## BeCd5Se6 (P3m1)
HSE06 results
mass density: 5.335 g/cm^3
mean nearest-neighbour distance: 2.554 angstrom
lattice constant a: 4.228 angstrom
c-axis lattice parameter: 21.01 angstrom
average Se-site bond length (first coordination sphere): 2.601 angstrom

## Hf5Hg4Al (P4/mmm)
r2SCAN results
mass density: 14.20 g/cm^3
mean nearest-neighbour distance: 3.018 angstrom
lattice constant a: 3.072 angstrom
c-axis lattice parameter: 21.33 angstrom
average Hg-site bond length (first coordination sphere): 3.181 angstrom

## tetragonal ZnCuScMg (P4₂/mmc)
r2SCAN results
mass density: 4.814 g/cm^3
mean nearest-neighbour distance: 2.811 angstrom

## Ta2TiNb3C6 (P3m1)
r2SCAN results
mass density: 7.594 g/cm^3
mean nearest-neighbour distance: 2.071 angstrom
lattice constant a: 3.412 angstrom
c-axis lattice parameter: 16.49 angstrom
mean distance d_avg of the 4 nearest atoms from the Nb site: 2.087 angstrom